Simulation summary

- 20 µm of 3C-BP, doped to 5e15 cm⁻³: Quantum ESPRESSO (PBE) (remark: an upper limit) log10(J_tunnel) at VBR -20 A/cm²